DFT results

r2SCAN gives intermetallic Ca₃YPt₄ (I4/mmm) a lattice constant a of 4.909 Å, a lattice constant c of 13.88 Å, a density of 9.824 g/cm³, a mean distance to the nearest neighbour of 2.981 Å, a shortest distance from Ca to its first shell of neighbours of 2.967 Å and a longest distance from Ca to its first shell of neighbours of 3.510 Å. SevenNet-l3i5 (machine-learned potential) gives ordered Ta₀.₂₅Nb₀.₇₅N (P2₁/m) (remark: without LO-TO splitting) a top optical phonon of 575 cm⁻¹.